Calculations on the (100) face of Ti2V2GeSi (P4mm) (top layer TiVSi, then TiVGe) with r2SCAN yield a vacuum work function of 4.08 eV.

Calculations on the (100) surface of CoPdP (P4/nmm) (ending in half a plane of CoPdP over CoPdP) with r2SCAN yield a vacuum work function of 4.69 eV.

With r2SCAN, we obtain for the (131) face of Y6S5 (C2/m) (top layer Y6S5, then Y6S5) a vacuum work function of 2.49 eV.

With r2SCAN, we obtain for the (110) face of GdTl3 (Pm-3m) (top layer GdTl, then 2 Tl) a vacuum work function of 3.35 eV.

Experiment gives TaB (Cmcm) a work function of 2.9 eV. With r2SCAN, we obtain for the (110) face of CrB-type TaB (top layer B, then B) a vacuum work function of 5.40 eV.

With r2SCAN, we obtain for the (021) surface of Ti3SnC (Cmcm) (ending in Ti over C and Ti) a vacuum work function of 3.24 eV.

Calculations on the (001) face of SrPtIn6 (P4/mmm) (top layer In, then 2 In) with r2SCAN yield a vacuum work function of 4.42 eV.

With r2SCAN, we obtain for the (001) face of Pr3Tl5 (Cmcm) (top layer Tl, then 2 Pr) a vacuum work function of 3.49 eV.

With r2SCAN, we obtain for the (001) face of kesterite-type Cu2ZnSnSe4 (top layer 2 Se, then CuZn) a vacuum work function of 5.72 eV.

With r2SCAN, we obtain for the (111) face of B2 LaHg (top layer Hg, then La) a vacuum work function of 3.47 eV.

Calculations on the (0001) face of hexagonal perovskite Ba3NiIr2O9 (top layer half a plane of Ni, then BaO3) with r2SCAN yield a vacuum work function of 4.07 eV.

Calculations on the (001) surface of Ba4Ag3Ga (Pmm2) (ending in Ba over Ag) with r2SCAN yield a vacuum work function of 2.20 eV.

With r2SCAN, we obtain for the (010) surface of Ti4GeSi7 (P-1) (ending in GeSi3 over 4 Ti) a vacuum work function of 4.18 eV.

With r2SCAN, we obtain for the (100) face of TaRuRhZn (F-43m) (top layer half a plane of RuRh, then TaZn) a vacuum work function of 3.77 eV.

With r2SCAN, we obtain for the (11-23) face of MgIr3Si7 (R-3c) (top layer Si, then Si and 2 Si) a vacuum work function of 4.87 eV.

Calculations on the (110) face of Tb16B4Br23 (C2/m) (top layer 3 Br (out of 9 Br), then 5 Tb) with r²SCAN+rVV10 yield a vacuum work function of 3.44 eV.